First-principles data

Within HSE, the (010) surface of NaMn3O6 (C2/m) (4.2 Å film) is found to have an ionisation energy of 6.6 eV.
A free-standing 2D crystal of Sn2CdO2Br2 (#12) (2L) was studied in DFT-LDA, where its ionisation energy equals 6.0 eV.
A free-standing 2D crystal of Ga4In2Te3Se3 (#8) (2L) was studied in HSE06+D3(BJ) (remark: doubtful), where its ionisation energy equals 5.8 eV.
Within HSE, Bi2MgSr2(110) surface (#36) (18.8 Å slab) is found to have an ionisation energy of 3.2 eV.
Within r²SCAN+rVV10, a free-standing 2D crystal of TiHf2S5Se (#8) (3L) is found to have an ionisation energy of 6.3 eV.
ordered Rb0.8K0.2H(11-20) surface (#166) (4.1 Å slab) was studied in r²SCAN, where its ionisation energy equals 3.5 eV.
Within DFT-LDA, a free-standing 2D crystal of Bi5SbSe3Te6 (#8) (thickness 1 layer) (remark: doubtful) is found to have an ionisation energy of 5.5 eV.
The (001) surface plane of NaCuF3 (sodium copper trifluoride) (#62) (5.4 Å slab) was studied in HSE, where its ionisation energy equals 7.9 eV.